DFT results

SrGeMoO6 (space group P312)
functional: r2SCAN meta-GGA
directionally averaged hole effective mass (harmonic mean): 2.560 m₀

T2-MgAl2C2, ε_biax = +2.4% in the (0001) plane, all other strains zero
functional: GLLB-SC
directionally averaged hole effective mass (harmonic mean): 0.710 m₀

ordered BTa0.5Nb0.5O4 (space group No. 119), uniaxially strained by +2% along [110], zero transverse strain
functional: GGA-PBEsol
directionally averaged hole effective mass (harmonic mean): 1.767 m₀

ordered Ge0.25Si0.75O2 (space group No. 5), under biaxial strain of +1% in the (001) plane
functional: rev-vdW-DF2
directionally averaged hole effective mass (harmonic mean): 2.226 m₀

beta-zinc pyrovanadate, under biaxial strain of +1% in the (010) plane
functional: PBE+U
remark: doubtful
directionally averaged hole effective mass (harmonic mean): 2.557 m₀

Cs2AgBiBr6 (space group Fm-3m), -1.5% uniaxial strain along [111]
functional: GLLB-SC
directionally averaged hole effective mass (harmonic mean): 0.395 m₀

ZrSi2GeO8 (space group No. 2)
functional: LDA+U
directionally averaged hole effective mass (harmonic mean): 1.610 m₀

PtPdSe2S2 (space group No. 14), under biaxial strain of -0.8% in the (001) plane
functional: GGA-PBEsol
directionally averaged hole effective mass (harmonic mean): 0.611 m₀
E_strain: 1.122 meV/atom
direction-averaged in-plane stress σip (positive for tension): -1.001 GPa